According to DD-RSH-CAM, 2H-AlN has a calculated largest eigenvalue gap in the neighborhood of the Fermi level of 6.670 eV and a calculated HOMO-LUMO gap of 6.670 eV. In the lab, it shows a band gap of 6.28 eV (wurtzite, 300 K).
According to HSE12, a (010)-oriented surface of ordered AlP0.2As0.2Sb0.6 in Imm2 (d_slab = 6.3 Å) has a calculated smallest direct gap of 1.029 eV.
At the r²SCAN level, O substituting for F (next to 1 V) in Cs2VF4 in I4/mmm (1 in 20) (remark: not the ground state; doubtful: the run may have ended in a false, metastable or unconverged electronic or spin state) shows a maximum spin magnetic moment on a single atom of 2.406 Bohr magnetons.
According to r²SCAN-L, LaAuAl5Ga in P4mm (remark: doubtful: it includes the strain energy of another functional's geometry) has a formation enthalpy of -0.4 eV atom⁻¹.